DFT results

At the transition-state theory on HSE06-D3(BJ)//r2SCAN+rVV10 with a ωB97M-V cluster correction level, the etch step (*N)2(*NH)SiF + HF(g) + HF(g) → (*N)(*NH)SiF2 + *NH + HF(g) (HF breaking the Si-N back bond (to *N), with a second HF as the proton's relay) on (0001) face of beta-Si$_3$N$_4$ bearing 6.0 fluorine atoms and 6.0 NH groups per square nanometer (cell area 1.50 nm²) (remark: r2SCAN+rVV10 missed its lab check on barriers; the saddle may be that of another motion; this method's largest rise lies between other states) shows a common logarithm of the rate coefficient in s⁻¹ for crossing the barrier from the adsorbed state at 25 °C of -4.5, a common logarithm of the rate coefficient in s⁻¹ for crossing the barrier from the adsorbed state at 250 °C of 2.3 and a common logarithm of the rate coefficient in s⁻¹ for crossing the barrier from the adsorbed state at 600 °C of 5.9.
According to hybrid DFT (HSE06), Al-site Mg in theta-alumina (charge 0, spin 1/2, on the Al site with 6 O at a mean 1.93 Å, about C1 symmetry, nucleus: O with 3 Al at 1.77 to 1.89 Å, 3.08 Å from the atom with the most spin) (remark: HSE06, which gave the structure, may spread the hole too far) has a N$_p$↑ − N$_p$↓ in the atom's PAW sphere of 0.018 electrons.